Si: silicon with 2 C and 1 Ni added, and 1 Si removed, structure e38c87; r2SCAN; energy referenced to the starting point -0.48 eV